## Sc2Mn3Fe in P63/mmc
DFT-HSE06 results
DOS within ~0.4 eV of EF: 0.618 states/eV per atom
spin polarization P close to the Fermi level: -24.63 %
largest atomic spin magnetic moment: 2.648 Bohr magnetons

## Mn5Si in P-62m, neutral Mn vacancy (next to 10 Mn and 2 Si), 36-atom cell
DFT-r2SCAN results
DOS within ~0.4 eV of EF: 1.022 states/eV per atom

## Au₆Ag in P4/mmm, Pt atom occupying an Au lattice site (Pt_Au) (12-fold site), on 1 of 24 sublattice sites
SG4 results
DOS within ~0.4 eV of EF: 0.291 states/eV per atom

## SrHfCu₄Al₂ in P6̄m2, Zn atom occupying a Cu lattice site (Zn_Cu) (7-fold site), on 1 of 16 sublattice sites
DFT-HSE06 results
DOS within ~0.4 eV of EF: 0.328 states/eV per atom

## CaCu6Sb4 in P3, neutral Sb interstitial, 33-atom cell
EV93 results
DOS within ~0.4 eV of EF: 0.377 states/eV per atom

## Hf3TiIn2Al2 in I4mm
DFT-r2SCAN results
DOS within ~0.4 eV of EF: 0.637 states/eV per atom
Voigt–Reuss–Hill shear modulus: 60.81 GPa
VRH-averaged elastic modulus E: 154.3 GPa
formation energy referenced to the P4/mmm phases of Ti₂InAl and Hf₂InAl: 4.851 meV per atom
Poisson's ratio νH in the Hill approximation: 0.269
isotropic aggregate VP: 4.547 km/s

## ScTiIr in P31m, neutral vacancy on the Sc sublattice (V_Sc), supercell of 27 atoms
DFT (LDA) results
DOS within ~0.4 eV of EF: 1.066 states/eV per atom

## PdNi₂Ag₃In₉ in P3m1, Mg atom occupying an Ag lattice site (Mg_Ag) (site 3 of 3), on 1 of 9 sublattice sites
BEEF-vdW results
DOS within ~0.4 eV of EF: 0.373 states/eV per atom